LuReNiAl in F-43m by DFT-PBEsol → volume 15.4 Å³/atom